First-principles data

Cd2 Mg1 S3 in Immm was studied in PET-OMAD-S (machine-learned potential) (remark: without LO-TO splitting), where its ω$_{max}$(Γ) equals 257 cm-1.